[HSE06] Rb2TcI2Cl4 in I4/mmm, tetragonal: calculated least direct gap = 2.61 eV
[r2SCAN] Mg2Co6C in Fm-3m, cubic: field gradient Vzz (Mg) = 0.00 ×10²¹ V/m², field gradient Vzz (Co) = -6.50 ×10²¹ V/m², field gradient's asymmetry (Co) = 0.00, quadrupole coupling size (Co) = 66.0 MHz, highest NQR line (Co) = 14.1 MHz, field gradient Vzz (C) = 0.00 ×10²¹ V/m²